DFT results

1. trisilylamine adsorbed on Si(111), with one CH3 on each top Si atom, coverage 0.87 per nm², intact: r²SCAN+rVV10 net charge of the adsorbed species by Bader partitioning 0.00 e, E_vac(after adsorption) − E_vac(before adsorption) 0.05 eV
2. Mo(PhEt) adsorbed on Mo(111), PhEt: ethylbenzene: rev-vdW-DF2 net charge of the adsorbed species by Bader analysis -0.10 e, work function change upon adsorption at one adsorbate per 1.2 nm² -0.71 eV, highest harmonic vibrational frequency of the adsorbate 3103 cm-1
3. GaEt3 adsorbed on bare RuAl(110), coverage 1.00 per nm², intact: r²SCAN+rVV10 (remark: partly dissociated, with a bond stretched by over 18%; at best metastable, as a reacted form is lower in r2SCAN+rVV10) net charge of the adsorbed species by Bader partitioning -0.37 e, adsorbate-induced work function change -0.84 eV
4. CF4 on a distorted clean cubic TaN(100) surface, coverage 0.65 per nm², intact: r²SCAN+rVV10 (remark: the program warned about an electronic state; the thin slab distorts; the surface is metastable, as it has a lower form; at best metastable, as a reacted form is lower in r2SCAN+rVV10) net charge of the adsorbed species by Bader partitioning -0.05 e, adsorbate-induced work function change -0.20 eV
5. Ru(acac)3 adsorbed on Ru(0001) precovered with 3.8 NH per nm², 1.59 nm² cell, acac: acetylacetonate: rev-vdW-DF2 net charge of the adsorbed species by Bader analysis -1.26 e, change in work function due to adsorption -0.78 eV, highest harmonic vibrational frequency of the adsorbate 3105 cm-1
6. pyridine adsorbed on α-cristobalite SiO2(101) with 4.9 single silanols per nm², coverage 0.61 per nm², intact: r²SCAN+rVV10 net charge of the adsorbed species by Bader partitioning 0.09 e, E_vac(after adsorption) − E_vac(before adsorption) -0.40 eV
7. NH3 adsorbate on Ge(111) with a complete Ge–Cl termination layer, coverage 0.80 per nm², intact: r²SCAN+rVV10 net charge of the adsorbed species by Bader partitioning 0.01 e, E_vac(after adsorption) − E_vac(before adsorption) -0.03 eV
8. AlMe2Cl adsorbed on TiN(111), with a full layer of NH in the places of the next N, coverage 1.08 per nm², intact: r²SCAN+rVV10 (remark: an idealized termination; a bond of the surface opens) net charge of the adsorbed species by Bader partitioning 0.03 e, adsorbate-induced work function change 1.94 eV
9. Ir(MeCp)(chd) adsorbed on Ir(111) precovered with 5.6 CO per nm², 1.61 nm² cell, chd: 1,3-cyclohexadiene: rev-vdW-DF2 (remark: includes a transfer of charge that depends on the cell, and is probably overstated) net charge of the adsorbed species by Bader analysis 0.40 e, change in work function due to adsorption -1.09 eV, highest harmonic vibrational frequency of the adsorbate 3158 cm-1
10. TiCl4 adsorbed at the fluorinated (-111) face of monoclinic HfO2, 18.3 F per square nanometre, coverage 0.76 per nm², intact: r²SCAN+rVV10 (remark: partly dissociated, with a bond stretched by over 18%; the surface is metastable, as it has a lower form; a bond of the surface opens) net charge of the adsorbed species by Bader partitioning 0.13 e, E_vac(after adsorption) − E_vac(before adsorption) 0.24 eV
11. adsorbed Cu(C2H5) on Al-terminated θ-CuAl2(001): rev-vdW-DF2 net charge of the adsorbed species by Bader analysis -0.80 e, work function change upon adsorption at one adsorbate per 1.46 nm² 0.20 eV, highest harmonic vibrational frequency of the adsorbate 2987 cm-1
12. OH adsorbed on hydroxylated bixbyite Y2O3(111), with 3.1 bridging OH per nm², coverage 0.52 per nm², intact: r²SCAN+rVV10 (remark: the gap nearly closes, so it's sensitive to the cell and method) net charge of the adsorbed species by Bader partitioning -0.81 e, E_vac(after adsorption) − E_vac(before adsorption) 0.05 eV, absolute Hirshfeld spin moment of the adsorbate 0.00 Bohr magnetons
13. CNH2 adsorbed on the Co(0001) surface: rev-vdW-DF2 net charge of the adsorbed species by Bader analysis -0.29 e, work function change upon adsorption at one adsorbate per 0.85 nm² -0.96 eV, highest harmonic vibrational frequency of the adsorbate 3520 cm-1
14. Co(PF3)2* on Si-terminated CoSi2(111): rev-vdW-DF2 net charge of the adsorbed species by Bader analysis -0.17 e, work function change upon adsorption at one adsorbate per 1.12 nm² 0.13 eV, highest harmonic vibrational frequency of the adsorbate 846 cm-1
15. C2H4 on fluorinated α-Al2O3(0001) with 15.3 bridging F/nm², coverage 0.73 per nm², intact: r²SCAN+rVV10 net charge of the adsorbed species by Bader partitioning 0.02 e, E_vac(after adsorption) − E_vac(before adsorption) -0.02 eV
16. Al(CH3)F adsorbed on Rh(211): rev-vdW-DF2 (remark: some starts fell apart, so it may be short-lived) net charge of the adsorbed species by Bader analysis 0.93 e, work function change upon adsorption at one adsorbate per 1.07 nm² 0.20 eV, highest harmonic vibrational frequency of the adsorbate 3002 cm-1
17. TiCl4 adsorbed on GaAs(100)-(2×2), ending in As-S pairs, coverage 0.78 per nm², intact: r²SCAN+rVV10 net charge of the adsorbed species by Bader partitioning -0.18 e, E_vac(after adsorption) − E_vac(before adsorption) 0.54 eV
18. Al(acac)3 on clean Cu(111), coverage 0.67 per nm², intact: r²SCAN+rVV10 net charge of the adsorbed species by Bader partitioning -0.10 e, adsorbate-induced work function change -1.72 eV
19. acetic acid adsorbed on hydroxylated bixbyite In2O3(111), with 3.4 bridging OH per nm², coverage 0.56 per nm², intact: r²SCAN+rVV10 (remark: at best metastable, as a reacted form is lower in r2SCAN+rVV10) net charge of the adsorbed species by Bader partitioning -0.19 e, E_vac(after adsorption) − E_vac(before adsorption) 0.29 eV
20. Sc(cyclo[C(CH2)CHCHCHCH])(MeCp)2 adsorbed on Al/Sc-terminated Al3Sc(111): rev-vdW-DF2 (remark: a bond is so stretched that an adsorbate may be little more than its pieces) net charge of the adsorbed species by Bader analysis -1.22 e, work function change upon adsorption at one adsorbate per 2.03 nm² -0.74 eV, highest harmonic vibrational frequency of the adsorbate 3150 cm-1
21. H2(ads) on (Al,Ni)-terminated NiAl(110) with O preadsorbed at 8.5 nm⁻², 0.94 nm² cell: rev-vdW-DF2 net charge of the adsorbed species by Bader analysis 0.00 e, change in work function due to adsorption -0.04 eV, highest harmonic vibrational frequency of the adsorbate 4260 cm-1
22. SiF4 adsorbed on β-Si3N4(0001) with 6.0 OH and 6.0 NH per nm², coverage 0.67 per nm², intact: r²SCAN+rVV10 (remark: the surface is metastable, as it has a lower form) net charge of the adsorbed species by Bader partitioning -0.02 e, E_vac(after adsorption) − E_vac(before adsorption) -0.05 eV
23. SiBrCH3 on the silicon-terminated (021) surface of C49-phase TiSi2 (lattice parameters a < c < b): rev-vdW-DF2 (remark: some starts fell apart, so it may be short-lived) net charge of the adsorbed species by Bader analysis -0.01 e, work function change upon adsorption at one adsorbate per 1.36 nm² -0.18 eV, highest harmonic vibrational frequency of the adsorbate 3038 cm-1
24. adsorbed CN on the Ni-terminated (100) surface of δ-Ni2Si (axis convention b < a < c): rev-vdW-DF2 net charge of the adsorbed species by Bader analysis -0.62 e, work function change upon adsorption at one adsorbate per 1.05 nm² 0.49 eV, highest harmonic vibrational frequency of the adsorbate 1903 cm-1
25. HfCp(NMe2)3 adsorbed on bare β-Ga2O3(010), coverage 0.73 per nm², intact: r²SCAN+rVV10 (remark: partly dissociated, with a bond stretched by over 18%; the surface is metastable, as it has a lower form; a bond of the surface opens) net charge of the adsorbed species by Bader partitioning 0.40 e, E_vac(after adsorption) − E_vac(before adsorption) -1.48 eV
26. cyclic CH(SiCl)CHCHCHCH adsorbed on Si-terminated NbSi2(10-12): rev-vdW-DF2 net charge of the adsorbed species by Bader analysis -1.34 e, work function change upon adsorption at one adsorbate per 1.53 nm² -0.27 eV, highest harmonic vibrational frequency of the adsorbate 3104 cm-1
27. SiCl3 adsorbed on Si-terminated NiSi2(111): rev-vdW-DF2 net charge of the adsorbed species by Bader analysis -0.26 e, work function change upon adsorption at one adsorbate per 1.15 nm² 0.30 eV, highest harmonic vibrational frequency of the adsorbate 535 cm-1
28. CH2CHC adspecies on the Si termination of tetragonal MoSi2(112): rev-vdW-DF2 net charge of the adsorbed species by Bader analysis -2.16 e, work function change upon adsorption at one adsorbate per 1.24 nm² -0.26 eV, highest harmonic vibrational frequency of the adsorbate 3031 cm-1
29. AlMe3 adsorbed on bare tetragonal SrTiO3(001), SrO-ended, coverage 0.83 per nm², intact: r²SCAN+rVV10 (remark: the real surface's reconstruction is left out) net charge of the adsorbed species by Bader partitioning -0.03 e, E_vac(after adsorption) − E_vac(before adsorption) 0.93 eV
30. atomic Cl adsorbed on amorphous Si2N2O with 1.7 NH2, 3.4 OH and 3.4 NH per nm², coverage 0.85 per nm²: r²SCAN+rVV10 (remark: one small patch, and a learned potential made the glass; the surface is metastable, as it has a lower form) net charge of the adsorbed species by Bader partitioning -0.45 e, E_vac(after adsorption) − E_vac(before adsorption) 0.54 eV, absolute Hirshfeld spin moment of the adsorbate 0.47 Bohr magnetons
31. AlMeCl2 adsorbed on bare W(110), coverage 0.88 per nm², intact: r²SCAN+rVV10 (remark: at best metastable, as a reacted form is lower in r2SCAN+rVV10) net charge of the adsorbed species by Bader partitioning -0.16 e, adsorbate-induced work function change -0.19 eV
32. SiClCH3 adsorbed at the Ru/Si-terminated (110) face of CsCl-type RuSi: rev-vdW-DF2 net charge of the adsorbed species by Bader analysis 0.23 e, work function change upon adsorption at one adsorbate per 0.97 nm² -0.02 eV, highest harmonic vibrational frequency of the adsorbate 3018 cm-1